Calculated properties

BaIrO6Pt [P312] | M06-SX | net magnetic moment μ 0.33 μB/atom
AlB2-type PuB2 [P6/mmm], +3% uniaxial strain along [0001] | DFT (LDA) (remark: not the ground state) | net magnetic moment μ 1.15 μB/atom
Co3PdPt2 [Amm2], FM | hybrid DFT (HSE06) | net magnetic moment μ 1.25 μB/atom
C4H12Br4CuN2 [C2/c] | r2SCAN+SOC | net magnetic moment μ 0.04 μB/atom
Co2MnPd2 [I4mm] | DFT (PBEsol) | net magnetic moment μ 1.49 μB/atom
FeMnSi2Y [F222], at 3 gigapascals | DFT (LDA) | net magnetic moment μ 0.45 μB/atom
AlFe [Pm-3m] | DFT (r2SCAN) (remark: doubtful: it relaxed to a cell whose proportions differ from the given one's by over 8%) | net magnetic moment μ 0.97 μB/atom
TmNiGe [P63/mmc], on the lattice of TmAuGe | SCAN+rVV10 | net magnetic moment μ 0.58 μB/atom
Hf2MnNi3 [R-3m], moments aligned in the same direction | DFT (r2SCAN) | net magnetic moment μ 0.51 μB/atom
Co4Ni5Pt [Amm2], applied [100]–[001] shear of +1.8% | DFT (PBEsol) | net magnetic moment μ 1.03 μB/atom
CsTiI3 [P63/mmc] | hybrid DFT (HSE06) | net magnetic moment μ 0.40 μB/atom
Cu3Au-type Ni3Pt, AFM, alternating (111) planes | OFR2 | net magnetic moment μ 0.00 μB/atom [expt.: Ni3Pt (Cu3Au type (L1_2), ordered, Pm-3m): saturation moment per atom 0.38 μB (annealed, ordered; extrapolated to 0 K)]
O8ScTa2V [P2] | WC | net magnetic moment μ 0.17 μB/atom
CdCrPt2 [P4/mmm], under uniaxial strain of +2.4% in the [110] direction | hybrid DFT (HSE06) | net magnetic moment μ 0.00 μB/atom
Cl6MnRb2 [Fm-3m], up-up-down-down spin configuration | PBEsol+U | net magnetic moment μ 0.00 μB/atom
Fe5NiPt4 [Pmmm] | DFT (LDA) | net magnetic moment μ 1.56 μB/atom
Fe7Pb7F34 [C2/m] | DFT (PBEsol) (remark: not the ground state) | net magnetic moment μ 0.71 μB/atom
BaBiMn2P [I4mm] | rMS-RPBEl (remark: not the ground state) | net magnetic moment μ 0.89 μB/atom
MnSe [P63/mmc], spins parallel | hybrid DFT (HSE06) | net magnetic moment μ 2.47 μB/atom
Cu6MnNi5 [Immm] | DFT (PBEsol) | net magnetic moment μ 0.39 μB/atom
ordered GdNi4Si0.5Ge0.5 [Immm] | SOGGA | net magnetic moment μ 1.18 μB/atom
Fe3IrSi4 [R3] | PBEsol+SOC | net magnetic moment μ 0.14 μB/atom
C2CrFeNa6O14Si2 [Pm], applied [010]–[100] shear of +2.25% | hybrid DFT (HSE06) (remark: not the ground state) | net magnetic moment μ 0.31 μB/atom
N4V [P-1] | hybrid DFT (HSE06) (remark: not the ground state) | net magnetic moment μ 0.57 μB/atom